First-principles data

Compound  System  Functional  Remark  r‡(H–H), breaking bond [Å]  Magnitude of the imaginary vibrational wavenumber at the saddle point, slab kept rigid [cm^-1]  Bader charge on the adsorbate in the transition state (net) [e]  ZPE correction to Ea,fwd [eV]
the reaction H2* → 2 H* on Si-terminated NiSi2(111) precovered with 13.0 Si per nm²  1.15 nm² cell  rev-vdW-DF2  the surface itself rearranges  0.88  278  -0.18  0.00
the reaction H2* → 2 H* on Al/Ir-terminated IrAl(110) precovered with 11.7 H per nm²  1.02 nm² cell  rev-vdW-DF2  -  1.13  1025  -0.46  0.01